Computed values

We ran r2SCAN+U on tetragonal strontium nickel molybdate and found that its phonon mean free path at 50% cumulative lattice thermal conductivity at 300 K (BTE, r2SCAN+U) is 2.7 nm and its relative weight of four-phonon processes in the scattering of heat-conducting phonons at 300 K (r2SCAN+U Boltzmann transport) is 19.0 %. When InAl3As4 (P-43m) is calculated with r2SCANh, the enthalpy of formation is -0.59 eV per atom. When thallium indium sulfide-III is calculated with strained cells' levels (r2SCAN, without spin-orbit coupling), the conduction-band deformation potential is 1.5 eV. We ran DFT (r2SCAN) on GaY2Te (Cmcm) and found that its magnetization M is 0.05 Bohr magnetons per atom.